Crystal & Symmetry & Method & Result \\
\hline
sodium thallium cerium iodide (Na$_2$TlCeI$_6$) & R3 & r2SCAN+U & sizes of spin moments (with spin-orbit coupling, Ce) 1.02 μB; net spin moment (with spin-orbit coupling) 0.99 μB per formula unit \\
barium neptunium hafnium oxide (Ba$_2$NpHfO$_6$) & C2/m & r2SCAN+U & sizes of spin moments (with spin-orbit coupling, Np) 2.47 μB \\
barium gadolinium iridium oxide (Ba$_3$Gd$_2$IrO$_9$) & P-3m1 & DFT (r2SCAN) & sizes of spin moments (with spin-orbit coupling, Gd) 6.75 μB; sizes of spin moments (with spin-orbit coupling, Ir) 1.10 μB; net spin moment (with spin-orbit coupling) 11.10 μB per formula unit \\
scandium protactinium sulfide (Sc$_3$PaS$_6$) & P2$_1$/m & DFT (r2SCAN) & sizes of spin moments (with spin-orbit coupling, Pa) 0.89 μB; net spin moment (with spin-orbit coupling) 1.22 μB per formula unit \\
GdBi$_2$O$_4$At & P4/mmm & DFT (r2SCAN) & sizes of spin moments (with spin-orbit coupling, Gd) 6.86 μB \\
uranium iron arsenide (UFeAs$_2$) & P4/nmm & DFT (r2SCAN) & sizes of spin moments (with spin-orbit coupling, U) 2.07 μB; sizes of spin moments (with spin-orbit coupling, Fe) 2.92 μB \\
Gd2AuGe & Amm2 & DFT (r2SCAN) & sizes of spin moments (with spin-orbit coupling, Gd) 7.10 μB; net spin moment (with spin-orbit coupling) 14.61 μB per formula unit \\
actinium plutonium nitride Ac2PuN4 & I4/mmm, #139 & DFT (r2SCAN) & sizes of spin moments (with spin-orbit coupling, Pu) 2.03 μB; sizes of spin moments (with spin-orbit coupling, N) 0.13 μB; net spin moment (with spin-orbit coupling) 1.89 μB per formula unit \\
thallium gadolinium manganese selenide (TlGdMnSe$_3$) & Cmcm & r2SCAN+rVV10 & sizes of spin moments (with spin-orbit coupling, Gd) 6.96 μB; sizes of spin moments (with spin-orbit coupling, Mn) 4.10 μB \\
indium tin vanadium fluoride (InSnVF$_6$) & P1 & r2SCAN+U+rVV10 & sizes of spin moments (with spin-orbit coupling, V) 1.50 μB; net spin moment (with spin-orbit coupling) 2.00 μB per formula unit \\
Li2SrPaBr8 & P-1 & r2SCAN+rVV10 & sizes of spin moments (with spin-orbit coupling, Pa) 0.89 μB; net spin moment (with spin-orbit coupling) 0.94 μB per formula unit \\
francium lithium cerium bromide (Fr$_2$LiCeBr$_6$) & Fm-3m & r2SCAN+U & sizes of spin moments (with spin-orbit coupling, Ce) 0.99 μB; net spin moment (with spin-orbit coupling) 0.99 μB per formula unit \\
TlCoOsO6 & P312 & r2SCAN+U & sizes of spin moments (with spin-orbit coupling, Os) 0.39 μB; net spin moment (with spin-orbit coupling) 0.89 μB per formula unit \\
KGaNpO5 & C2/c & DFT (r2SCAN) & sizes of spin moments (with spin-orbit coupling, Np) 0.95 μB \\
InPuVCl6 & P-31c & r2SCAN+U+rVV10 & sizes of spin moments (with spin-orbit coupling, Pu) 4.56 μB; sizes of spin moments (with spin-orbit coupling, V) 2.48 μB \\
NiCoSb$_2$S$_2$ & P2$_1$ & DFT (r2SCAN) & sizes of spin moments (with spin-orbit coupling, Ni) 0.53 μB; sizes of spin moments (with spin-orbit coupling, Co) 0.63 μB; net spin moment (with spin-orbit coupling) 1.00 μB per formula unit \\
InGeIrO$_6$ & P-31c & DFT (r2SCAN) & sizes of spin moments (with spin-orbit coupling, Ir) 0.67 μB \\
radium osmium oxide (Ra$_3$OsO$_6$) & I4/m & DFT (r2SCAN) & sizes of spin moments (with spin-orbit coupling, Os) 0.80 μB \\
PaCuPO & P4/nmm & DFT (r2SCAN) & sizes of spin moments (with spin-orbit coupling, Pa) 0.48 μB; net spin moment (with spin-orbit coupling) 0.72 μB per formula unit \\
intermetallic MnFePtGa & Imm2 & DFT (r2SCAN) & sizes of spin moments (with spin-orbit coupling, Mn) 3.83 μB; sizes of spin moments (with spin-orbit coupling, Fe) 2.76 μB \\
Ti4Nb3Sn & P4/mmm & DFT (r2SCAN) & sizes of spin moments (with spin-orbit coupling, Ti) 0.80 μB \\
lead zinc neptunium oxide (Pb$_2$ZnNpO$_6$) & P2$_1$/c & r2SCAN+U & sizes of spin moments (with spin-orbit coupling, Np) 0.96 μB \\
intermetallic ZrCoIr & Imma & DFT (r2SCAN) & sizes of spin moments (with spin-orbit coupling, Co) 1.72 μB; sizes of spin moments (with spin-orbit coupling, Ir) 0.20 μB; net spin moment (with spin-orbit coupling) 1.77 μB per formula unit \\
Tl3PuBr8 & C222 & r2SCAN+rVV10 & sizes of spin moments (with spin-orbit coupling, Pu) 3.89 μB; net spin moment (with spin-orbit coupling) 3.92 μB per formula unit \\